Formula & Symmetry & Method & Result & measured \\
\hline
hexagonal CaPd6As4 & P-6m2 & r2SCAN & number of 4d electrons per palladium atom in filled states 9.2; DOS-weighted average of E − EF over occupied Pd 4d states -3.46 eV; number of 4s electrons per arsenic atom in filled states 1.7; DOS-weighted average of E − EF over occupied As 4s states -11.75 eV; number of 4p electrons per arsenic atom in filled states 3.6; DOS-weighted average of E − EF over occupied As 4p states -4.24 eV & - \\
orthorhombic Sc3RhInGa2Ge2 & Amm2 & r2SCAN & shortest Rh–Ga bond length 2.58 Å; shortest Ga–Ge bond length 2.59 Å; shortest Sc–Rh bond length 2.66 Å; shortest In–Ge bond length 2.69 Å; shortest Sc–Ge bond length 2.83 Å & - \\
orthorhombic HfTaNi4 & Imma & r2SCAN & first-neighbor distance r(Ni–Ni) 2.50 Å; shortest Ta–Ni bond length 2.54 Å; shortest Hf–Ni bond length 2.61 Å & - \\
hexagonal YCrC2 & P63/mmc & r2SCAN & imaginary part of the interband dielectric function at 3 eV 11; imaginary part of the interband dielectric function at 5 eV 8.9 & - \\
La3Mn2N6 & I4/mmm & r2SCAN & C11 247 GPa; C12 160 GPa; C13 87.5 GPa; C33 281 GPa; C44 74.5 GPa; C66 115 GPa & - \\
monoclinic MnNiSi2 & P21 & r2SCAN & C46 -6.6 GPa & - \\
monoclinic RaSr5Te6 & C2/m & r2SCAN+rVV10 & shortest Sr–Te bond length 3.28 Å; shortest Ra–Te bond length 3.49 Å & - \\
cubic YRh4Ag & F-43m & r2SCAN & imaginary part of the interband dielectric function at 0.5 eV 82; imaginary part of the interband dielectric function at 0.75 eV 74; imaginary part of the interband dielectric function at 1 eV 74; imaginary part of the interband dielectric function at 1.25 eV 62; imaginary part of the interband dielectric function at 1.5 eV 27; imaginary part of the interband dielectric function at 2 eV 17 & - \\
Hf2TaGe6 & C222 & r2SCAN & free-carrier plasma energy without interband screening 4.68 eV; lowest unscreened intraband plasma energy over electric-field directions 4.44 eV; first (lowest) plasmon energy 18.79 eV; solar absorptance of an opaque sample 41 %; fraction of daylight transmitted by a 10-nm-thick film 15 %; width of the hyperbolic frequency range 0.00 eV & - \\
rhombohedral Na2Nb2MoS6 & R32 & r2SCAN & avg. Bader charge (Na) 0.86 e; avg. Bader charge (Nb) 1.64 e; avg. Bader charge (Mo) 1.17 e; avg. Bader charge (S) -1.03 e & - \\
orthorhombic Cu2CdSiS4 & Pmn21 & r2SCAN shifted to the HSE06 gap & refractive index along the a axis at 589 nm 2.61; refractive index along the b axis at 589 nm 2.63; index of refraction for c-polarized light (589 nm) 2.68 & - \\
matlockite-type BaClF & P4/nmm & r2SCAN & E above hull 0.0 meV/atom; E_coh 5.04 eV atom⁻¹; mass per unit volume 4.53 g/cm³ & density = 4.51 g/cm³ (tetragonal, 291 K) \\